DFT results

YFe2Ge2 (I4/mmm), biaxial ε_∥ = +1.5%, (001) plane by MACE-MPA-0 (machine-learned potential) => volume per atom 16.0 Å³/atom
CuSnBi2 (I-42d) by r²SCAN => volume per atom 32.5 Å³/atom
Ni2AuIn4 (R-3m) by HSE06 => volume per atom 19.8 Å³/atom
WCo7 (Fm-3m) by r²SCAN => volume per atom 11.1 Å³/atom
PuCoC2 (Amm2) by vdW-DF2 => density of states N(E) averaged over approximately E_F ± 0.2 eV 1.479 states/eV per atom, mean Fermi velocity ⟨v_F⟩ 0.771 10⁵ m/s, spin polarization near the Fermi level 91.37 %, largest on-site spin moment 5.029 Bohr magnetons
Mg4Pt2Ag (R-3m), biaxial ε_∥ = -0.8%, (0001) plane by MN12-L => density of states N(E) averaged over approximately E_F ± 0.2 eV 0.355 states/eV per atom
CsNa2AsO4 (I-42m) by PBEsol => ΔH_f -1.74 eV per atom
Nb5WSi4 (P4/mmm) by r²SCAN => bulk modulus B 188 GPa
C6H4F8N2O6 (P-1), biaxial ε_∥ = +1.6%, (100) plane by rVV10 => total energy per atom referenced to zero strain 0.512 meV per atom, mean biaxial stress (tension positive) 0.410 GPa
SrMoWS6 (C2/c) by TASK => electron band mass 0.60 m_e
Mn2Ga2Se5 (P-3m1) by BEEF-vdW (remark: not the ground state; doubtful) => spin polarization near the Fermi level 22.39 %
Cd3ZnSTeSe2 (Amm2) by PET-OMAD-S (machine-learned potential) => volume per atom 27.1 Å³/atom